Computed values

Task: estimate the DFT-r2SCAN result for a neutral sulfur-site vacancy (VS) in FrAg3S2 (#164) (36-atom supercell).
Answer: calculated widest DOS gap near the Fermi level EF 2.327 eV and calculated HOMO-LUMO gap 2.327 eV

Q: What does HSE12 give for sulfur substituting for oxygen (SO) (2-fold site) in CaIn2As2O7 (#155) (3.57% S doping)?
A: The calculated widest DOS gap near the Fermi level EF is 3.945 eV and the calculated HOMO-LUMO gap is 3.945 eV.

Q: What does DFT-HSE06 give for chromium substituting for vanadium (Cr_V) in Ca3VN3 (#63) (1 in every 4 substituted)?
A: The calculated widest DOS gap near the Fermi level EF is 1.708 eV, the calculated HOMO-LUMO gap is 1.708 eV, the total spin moment ms of the cell is 1 μB and the maximum site-projected spin moment is 0.864 μB.

Task: estimate the DFT-HSE06 result for a neutral silicon-on-tin antisite (SiSn) (site 2 of 2) in SnSiGe2 (#26) (32-atom supercell).
Answer: calculated widest DOS gap near the Fermi level EF 0.489 eV and calculated HOMO-LUMO gap 0.489 eV

Q: What does PBEsol+U give for a neutral carbon-on-chlorine antisite (CCl) in RbNiC2N2Cl (#139) (28-atom supercell) (remark: doubtful)?
A: The calculated widest DOS gap near the Fermi level EF is 1.050 eV.

Q: What does DFT-HSE06 give for nitrogen substituting for selenium (NSe) (site 1 of 6) in MgCd2Se3 (#1) (1 in every 12 substituted)?
A: The calculated widest DOS gap near the Fermi level EF is 1.873 eV and the calculated HOMO-LUMO gap is 0.000 eV.

Q: What does DFT-PBEsol give for sulfur substituting for chlorine (SCl) (12-fold site) in Ba2SrCl6 (#189) (8.33% S doping)?
A: The calculated widest DOS gap near the Fermi level EF is 2.881 eV and the calculated HOMO-LUMO gap is 0.280 eV.

Q: What does MS-B86bl give for strontium substituting for yttrium (SrY) in Y2ScAlN4 (#12) (1 in every 8 substituted)?
A: The calculated widest DOS gap near the Fermi level EF is 0.874 eV and the calculated HOMO-LUMO gap is 0.000 eV.